formula, symmetry, functional, remark, SnN2–SnP2 mixing energy (Pa-3 endmembers as reference) [meV per atom]
Sn4PN7, "R3, No. 146", optB88-vdW, doubtful: it includes the strain energy of another functional's geometry, 109.7